DFT results

SnSeS, two-dimensional (2D) nanosheet | r2SCAN+D3(BJ)-ATM | average two-dimensional elastic modulus E2D 70.37 N/m
BN, sheet | PET-OMAD-S (machine-learned potential) | average two-dimensional elastic modulus E2D 260.9 N/m
ordered Sn₀.₇₅Ge₀.₂₅C, two-dimensional (2D) nanosheet | DFT (PBEsol) | average two-dimensional elastic modulus E2D 107.3 N/m
Si, two-dimensional (2D) nanosheet | DFT (PBE) | average two-dimensional elastic modulus E2D 70.31 N/m
SnGe3C4, sheet | SevenNet-0 (machine-learned potential) | average two-dimensional elastic modulus E2D 88.97 N/m
W2ZrMoSe8, sheet | PET-OMat-S (machine-learned potential) | average two-dimensional elastic modulus E2D 72.03 N/m | ΔE_mix vs. isostructural 2D WMoSe₄ and 2D WZrSe₄ 3.015 meV per atom
HfSnSeS₃, two-dimensional (2D) nanosheet | r2SCAN+D3(BJ) | average two-dimensional elastic modulus E2D 68.15 N/m
Hf₃Se₅S, two-dimensional (2D) nanosheet | PET-MAD-S 1.6 (machine-learned potential) | average two-dimensional elastic modulus E2D 63.54 N/m
Cd₂PbBr₆, two-dimensional (2D) nanosheet | PET-OMAD-S (machine-learned potential) | average two-dimensional elastic modulus E2D 19.70 N/m
HfZrTa₂Se₈, two-dimensional (2D) nanosheet | PET-OMat-S (machine-learned potential) | average two-dimensional elastic modulus E2D 72.89 N/m | ΔE_mix vs. isostructural 2D HfTaSe₄ and 2D ZrTaSe₄ 0.043 meV per atom
Sn2SeS3, sheet | DFT (PBE) | average two-dimensional elastic modulus E2D 62.42 N/m
WSe2, sheet | DFT (r2SCAN) | average two-dimensional elastic modulus E2D 124.1 N/m